[HSE06] AlN, N-Y pair (N_i–Y_Al), charge +1, spin 1, about C1 symmetry, nucleus: N with 1 N at 1.25 Å, 2 Al at 1.88 to 1.95 Å and 1 Y at 2.39 Å, part of the defect, 1.25 Å from the atom with the most spin: ¹⁴N isotropic hyperfine coupling constant = 7.86 MHz, ¹⁴N dipolar HFCC A_dip (A∥ = A_iso + 2A_dip) = -9.60 MHz, quadrupolar coupling constant C_Q for nitrogen-14 = 1.08 MHz, EFG asymmetry parameter η = 0.67, spin-up minus spin-down electron count in the atom's Voronoi cell = 0.685 electrons, integrated s spin density inside the atomic PAW sphere = 0.013 electrons